Computed values

r²SCAN+rVV10 gives CuZn2F8 in P-1, triclinic a VB1–VB2 splitting in the spin channel of the VBM of 0.04 eV.

r²SCAN predicts that SrCuCmS3 in Cmcm, orthorhombic has a VB1–VB2 splitting in the spin channel of the VBM of 0.00 eV.